Formula, Space group, Case, Theory, Heat of solution of nickel on the iron sublattice [eV], ΔH_sol(Ni on Fe site) at saturation [eV], Misfit volume of substitutional nickel on the iron sublattice [Å3]
MnFe3Si4, R3, dilute Ni solute, DFT-r2SCAN, -0.68, 0.10, -0.8